Task: estimate the PBEsol0 result for tetragonal SiS2 in I-42d.
Answer: theoretical band-gap energy 4.5 eV

Task: estimate the PBE+D3(BJ) result for monoclinic ordered WS1.25Se0.75 in #6 (+1% biaxial strain parallel to (001)) (remark: doubtful).
Answer: electron band mass 0.50 mₑ

Q: What does PET-MAD-S 1.6 (machine-learned potential) give for orthorhombic Ba3Al2Pb2 in #71?
A: The K_0 is 30 GPa.

Task: estimate the GFN1-xTB (tight binding) result for rhombohedral PbSi6C7 in #160 (biaxially strained by -1.5% in the (0001) plane, cell otherwise fixed).
Answer: theoretical band-gap energy 1.2 eV